DFT results

formula	symmetry	case	functional	remark	result
O14 Sr5 V3	P6$_3$/m	(10$\bar{1}$0) slab, terminated by Sr (out of Sr$_2$O$_2$), with O beneath	r²SCAN	-	WF 3.6 eV
Ba4 O26 Ti11	P1	-	r²SCAN	-	V/N 13 Å³/atom
Ba1 Hf2 O5	C2/m	barium vacancy ($\mathrm{V_{Ba}}$), position 2a, x/a = 0, y/b = 0, z/c = 0	r²SCAN with HSE06 band edges	-	0–0 transition energy for electron capture starting from charge state -1 3.89 eV; Franck–Condon shift for electron capture at charge -1 1.19 eV; avg. phonon energy (e⁻ capture at q = -1) 49 meV; lower-bound Huang-Rhys factor for capture of an electron by the defect with charge -1 24.3; classical NMP barrier (e⁻ capture, initial charge state -1) 1.52 eV; vertical emission energy for radiative electron capture by the -1 state 2.70 eV
o'-phosphoric anhydride	Pnma	oxygen vacancy ($\mathrm{V_{O}}$), Wyckoff position 8d at (0.13, 0.0, 0.29)	r²SCAN+rVV10 with HSE06 band edges	-	0–0 transition energy for hole capture starting from charge state -1 5.12 eV; Franck–Condon relaxation energy on hole trapping by the -1 charge state 1.88 eV; avg. phonon energy (h⁺ capture at q = -1) 70 meV; lower-bound Huang-Rhys factor for capture of a hole by the defect with charge -1 26.7; classical NMP hole-capture barrier (initial charge state -1) 1.40 eV; emission peak energy for radiative hole capture in charge state -1 3.24 eV
Ho3 Pr1 S6	P2$_1$/m	substitutional nitrogen on the sulfur site ($\mathrm{N_{S}}$), Wyckoff position 2e at (0.39, 0.25, 0.56)	r²SCAN with HSE06 band edges	further charges may be stable	number of unpaired electrons in the 0 charge state 1; number of unpaired electrons in the -1 charge state 0.00
baddeleyite-type hafnium(IV) oxide	-	niobium–nitrogen defect pair ($\mathrm{Nb_{Hf}}$–$\mathrm{N_{i}}$)	r²SCAN	Nb_Hf–N_i can rearrange into a lower defect	(3+/4+) CTL above the VBM 0.33 eV; (2+/3+) CTL above the VBM 0.81 eV; (0/2+) CTL above the VBM 1.42 eV
Ge4 Zr5	P4$_1$2$_1$2	(100) slab, Ge-terminated, with a half layer of Zr and Ge beneath	r²SCAN	-	surface formation energy 1.8 J/m²
B2 Ba2 Mg1 O6	R$\bar{3}$m	oxygen self-interstitial ($\mathrm{O_{i}}$), under the most favorable growth conditions for the defect	r²SCAN with HSE06 band edges	further charges may be stable	formation energy (E$_F$ = E$_g$/2) 0.32 eV